trigonal BaCu2Si2Sr (space group P-3m1) | N12 | mean density of states in a window of roughly ±0.2 eV centred on EF: 0.700 states/eV per atom
rhombohedral CuPtSrZn (space group R3m) | vdW-DF3-opt2 | mean density of states in a window of roughly ±0.2 eV centred on EF: 0.376 states/eV per atom | Fermi velocity averaged over the Fermi surface: 6.213 10⁵ m/s
orthorhombic AlAsBi3Ga3 (space group Pmm2) | r2SCAN | mean density of states in a window of roughly ±0.2 eV centred on EF: 0.025 states/eV per atom
orthorhombic AlLaZn (space group Imm2), +2% biaxial strain in the (001) plane | r2SCAN | mean density of states in a window of roughly ±0.2 eV centred on EF: 0.375 states/eV per atom | energy difference ΔE with respect to the unstrained lattice: 6.375 meV atom⁻¹ | mean in-plane stress (negative in compression): 2.230 GPa
hexagonal Ga2Ni4ScZr (space group P-6m2), on the lattice of LaZrNi4Ga2 | PBEsol | mean density of states in a window of roughly ±0.2 eV centred on EF: 0.707 states/eV per atom
hexagonal CY2Zn (space group P63/mmc) | HSEsol | mean density of states in a window of roughly ±0.2 eV centred on EF: 0.836 states/eV per atom
cubic NbV4Zr (space group F-43m) | optPBE-vdW | mean density of states in a window of roughly ±0.2 eV centred on EF: 1.798 states/eV per atom
AuAl (space group P213), on the lattice of PdAl | LDA | mean density of states in a window of roughly ±0.2 eV centred on EF: 0.184 states/eV per atom
cubic HfIr2Zn (space group Fm-3m) | r2SCAN | mean density of states in a window of roughly ±0.2 eV centred on EF: 0.096 states/eV per atom | ħω_p (directional average): 2.412 eV | (ρλ)_avg over directions: 60.67 10⁻¹⁶ Ω m²
NbRuMo4 (space group Cmm2) | PBEsol | mean density of states in a window of roughly ±0.2 eV centred on EF: 0.993 states/eV per atom | electron spin polarization in an energy window around EF: -1.81 % | largest local magnetic moment (spin contribution): 0.147 μ_B
tetragonal RhTiZr (space group P4/nmm) | PBEsol | mean density of states in a window of roughly ±0.2 eV centred on EF: 0.707 states/eV per atom | Voigt–Reuss–Hill shear modulus: 60.96 GPa | Hill Young's modulus EH: 162.1 GPa | second-order elastic constant C11: 235.3 GPa | second-order elastic constant C12: 116.8 GPa | second-order elastic constant C13: 132.2 GPa
α-diplatinum silicide, +2% uniaxial strain along [001], other dimensions held | AM05 | mean density of states in a window of roughly ±0.2 eV centred on EF: 0.244 states/eV per atom | Fermi velocity averaged over the Fermi surface: 10.84 10⁵ m/s | energy difference ΔE with respect to the unstrained lattice: 5.387 meV atom⁻¹ | uniaxial stress σ (positive in tension): 5.630 GPa
1T-palladium diselenide, at 4 GPa | HSE06+D3(BJ) | mean density of states in a window of roughly ±0.2 eV centred on EF: 0.308 states/eV per atom | Fermi velocity averaged over the Fermi surface: 5.673 10⁵ m/s
tetragonal plumbic oxide (space group I41/amd), +3% biaxial strain in the (100) plane | r2SCAN | mean density of states in a window of roughly ±0.2 eV centred on EF: 0.609 states/eV per atom | energy difference ΔE with respect to the unstrained lattice: 16.37 meV atom⁻¹ | mean in-plane stress (negative in compression): 5.070 GPa
orthorhombic AsBiSb2Y4 (space group Cmmm), -3.6% biaxial strain in the (001) plane, other dimensions held | OFR2 | mean density of states in a window of roughly ±0.2 eV centred on EF: 0.139 states/eV per atom | energy difference ΔE with respect to the unstrained lattice: 42.26 meV atom⁻¹ | mean in-plane stress (negative in compression): -7.024 GPa
Ni7Ag (space group Fm-3m) | SCAN | mean density of states in a window of roughly ±0.2 eV centred on EF: 1.136 states/eV per atom | electron spin polarization in an energy window around EF: -78.19 % | largest local magnetic moment (spin contribution): 0.819 μ_B
L10 PtV, +4.5% biaxial strain in the (100) plane | r2SCAN | mean density of states in a window of roughly ±0.2 eV centred on EF: 0.743 states/eV per atom | Fermi velocity averaged over the Fermi surface: 4.378 10⁵ m/s | energy difference ΔE with respect to the unstrained lattice: 97.15 meV atom⁻¹ | mean in-plane stress (negative in compression): 22.47 GPa
cubic Cd7Sn (space group Fm-3m), on the lattice of Ag7Sn | r2SCAN | mean density of states in a window of roughly ±0.2 eV centred on EF: 0.291 states/eV per atom
monoclinic Nb2Ta (space group C2/m), +1.5% uniaxial strain along [100] | LDA | mean density of states in a window of roughly ±0.2 eV centred on EF: 1.387 states/eV per atom | Fermi velocity averaged over the Fermi surface: 4.798 10⁵ m/s | energy difference ΔE with respect to the unstrained lattice: 1.035 meV atom⁻¹ | uniaxial stress σ (positive in tension): 1.546 GPa
tetragonal AlGeMn2 (space group I4mm) | AM05 (remark: doubtful: the average over energy may be far from the value at the Fermi level itself, and can even change the other way) | mean density of states in a window of roughly ±0.2 eV centred on EF: 0.627 states/eV per atom
cubic AlMn2Mo (space group Fm-3m), -1.5% biaxial strain in the (001) plane | LAK (remark: doubtful) | mean density of states in a window of roughly ±0.2 eV centred on EF: 0.421 states/eV per atom | Fermi velocity averaged over the Fermi surface: 3.405 10⁵ m/s | electron spin polarization in an energy window around EF: -26.00 % | largest local magnetic moment (spin contribution): 3.651 μ_B | energy difference ΔE with respect to the unstrained lattice: 2.976 meV atom⁻¹ | mean in-plane stress (negative in compression): -2.093 GPa
orthorhombic AlCu3 (space group Imm2) | r2SCAN | mean density of states in a window of roughly ±0.2 eV centred on EF: 0.279 states/eV per atom | Fermi velocity averaged over the Fermi surface: 9.256 10⁵ m/s
cubic AlAu2Mg (space group Fm-3m) | SCAN | mean density of states in a window of roughly ±0.2 eV centred on EF: 0.248 states/eV per atom | Fermi velocity averaged over the Fermi surface: 13.81 10⁵ m/s
hexagonal GaNiPtZr (space group P-6m2) | PBEsol | mean density of states in a window of roughly ±0.2 eV centred on EF: 0.590 states/eV per atom | Voigt–Reuss–Hill shear modulus: 63.87 GPa | Hill Young's modulus EH: 171.3 GPa | second-order elastic constant C11: 267.6 GPa | second-order elastic constant C12: 152.5 GPa | second-order elastic constant C13: 118.9 GPa
orthorhombic BeZr (space group Cmcm) | v2-sregTM | mean density of states in a window of roughly ±0.2 eV centred on EF: 1.331 states/eV per atom | Fermi velocity averaged over the Fermi surface: 2.632 10⁵ m/s
Y2Cu2In (space group Immm) | r2SCAN+D3(BJ) | mean density of states in a window of roughly ±0.2 eV centred on EF: 0.732 states/eV per atom
Ni2Co3 (space group R-3m) | LDA | mean density of states in a window of roughly ±0.2 eV centred on EF: 1.067 states/eV per atom | electron spin polarization in an energy window around EF: -68.65 % | largest local magnetic moment (spin contribution): 1.598 μ_B
tetragonal Al3NiPtRu (space group P4mm) | LDA | mean density of states in a window of roughly ±0.2 eV centred on EF: 0.292 states/eV per atom
LaAgMgIn4 (space group P4/mmm) | LDA (VWN) | mean density of states in a window of roughly ±0.2 eV centred on EF: 0.474 states/eV per atom
orthorhombic CoFeNi4Ta2 (space group Cmmm) | vdW-DF-cx | mean density of states in a window of roughly ±0.2 eV centred on EF: 0.921 states/eV per atom | electron spin polarization in an energy window around EF: -57.28 % | largest local magnetic moment (spin contribution): 1.591 μ_B
SrLa2Cu (space group P4mm) | PBEsol | mean density of states in a window of roughly ±0.2 eV centred on EF: 1.128 states/eV per atom | Fermi velocity averaged over the Fermi surface: 2.693 10⁵ m/s | Voigt–Reuss–Hill shear modulus: 17.37 GPa | Hill Young's modulus EH: 43.14 GPa | second-order elastic constant C11: 60.78 GPa | second-order elastic constant C12: 10.79 GPa
hexagonal MoS2Se2Sn (space group P-6m2) | LDA | mean density of states in a window of roughly ±0.2 eV centred on EF: 0.343 states/eV per atom